DFT results

Formula  Space group  Theory  Mean density of states in a window of roughly ±0.2 eV centred on E<sub>F</sub> [states/eV per atom]
TaNb<sub>2</sub>C<sub>3</sub>  No. 38  optB88-vdW  0.813